Calculated properties

Si0.5Ge0.5(100)-(2×1), with one F on each dimer atom, etch step (*Ge)2GeF2 + F2(g) → (*Ge)GeF3 + *GeF (F2 breaking the Ge-Ge back bond; once the site has reacted with 1 F2), 1.22 nm² cell by r²SCAN+rVV10 (remark: one random arrangement of the alloy) → length of the new Ge-F bond in the product (shorter of two) 1.77 Å, length of the new Ge-F bond in the product (longer of two) 1.84 Å
Si(100)-(2×1) slab fully H-capped at the dimers, one H per dimer atom, etch step (*Si)2(*SiH)GeF + HF(g) → (*Si)2GeF2 + *SiH2 (HF breaking the Ge-Si dimer bond; Ge in place of the reacting Si atom), cell area 1.18 nm² by r²SCAN+rVV10 → bond distance of the new Ge–F bond in the final state 1.74 angstrom, bond distance of the new Si–H bond in the final state 1.48 angstrom
H-Ge(100) surface (2×1, 1 H on each dimer atom), etch step (*Ge)2(*GeH)GeH + HF(g) + NH3(g) → (*Ge)2(*GeH)GeF + H2(g) + NH3(g) (HF replacing H, with NH3 as the proton's relay), in-plane cell area of 1.28 nm² by r²SCAN+rVV10 → bond length d_Ge–F in the product for the bond formed in the reaction 1.77 angstrom